Calculated properties

* 4H-SiC [P6$_{3}$mc], carbon–silicon divacancy (Va$_{C}$–Va$_{Si}$), 4H polytype, charge -3, spin 1/2, on the hexagonal site of C and the quasi-cubic site of Si, about Cs symmetry, nucleus: Si with 3 C at 1.87 to 1.90 Å, with the most spin: HSE06 hybrid DFT (remark: the isotropic part lacks core polarization) Si-29 contact hyperfine constant -423 MHz, silicon-29 dipolar hyperfine coupling constant (A∥ − A$_{iso}$)/2 -49.6 MHz
* diamond cubic Si, Zn–Zn complex (Zn$_{Si}$–Zn$_{Si}$), charge -1, spin 1/2, about C2h symmetry, nucleus: Si with 4 Si at 2.35 to 2.36 Å, 3.81 Å from the atom with the most spin, mean of 4 alike: DD-PBE0 on HSE06 geometries (remark: probably depends on the cell's size; the isotropic part lacks core polarization) Si-29 contact hyperfine constant -4.62 MHz, silicon-29 dipolar hyperfine coupling constant (A∥ − A$_{iso}$)/2 -2.47 MHz